Computed values

With HSE06, we obtain for AlGaSb2O8 (P2, #3) (remark: doubtful: it includes the strain energy of another functional's geometry) a formation energy referenced to the P2/c phases of AlSbO4 and GaSbO4 of 3.764 meV per atom.